DFT results

Q: What does r2SCAN+rVV10 shifted to the HSE06 gap give for CaSn5Te6 [C2/m]?
A: The refractive index at 589 nm (at 31° from a) is 3.96, the refractive index at 589 nm (at 51° from c) is 5.01 and the refractive index at 589 nm (along b) is 5.35.

Task: estimate the r2SCAN meta-GGA result for tetragonal MgZrPd4Zn2 [P4/mmm, no. 123].
Answer: states at the Fermi level per eV per atom of its element (Zr 4d) 1.10, states at the Fermi level per eV per atom of its element (Pd 4d) 0.19 and states at the Fermi level per eV per atom of its element (Zn 3d) 0.007

Q: What does r2SCAN meta-GGA give for hexagonal Laves phase WBe2?
A: The resistivity times mean free path along worst axis is 21.8 ×10⁻¹⁶ Ω m².

Q: What does r2SCAN meta-GGA give for tetragonal Mn2CoIr9 [P4/mmm, no. 123]?
A: The nearest neighbours (Co–Ir) is 2.67 Å, the nearest neighbours (Ir–Ir) is 2.67 Å and the nearest neighbours (Mn–Ir) is 2.69 Å.

Task: estimate the HSE06 hybrid DFT result for K2Ca2SbP [P4mm].
Answer: theoretical band gap 2.20 eV

Q: What does r2SCAN shifted to the HSE06 gap give for trigonal AgZnScCl6 [P-31c, no. 163]?
A: The refractive index at long wavelengths is 1.89, the electronic permittivity is 3.57, the refractive index at 589 nm is 1.93, the birefringence at long wavelengths is 0.016, the birefringence at 589 nm is 0.017 and the Abbe number is 29.

Task: estimate the r2SCAN+rVV10 result for monoclinic BaPbHgO2Br2 [Cm, no. 8].
Answer: electron mass (at 14° from the normal to the ab plane) 0.60 m_e, electron mass (along b) 0.66 m_e and electron mass (at 14° from a) 2.5 m_e

Q: What does r2SCAN+rVV10 give for triclinic C20H14SSe [P-1, no. 2]?
A: The distance to the next valence band is 0.02 eV.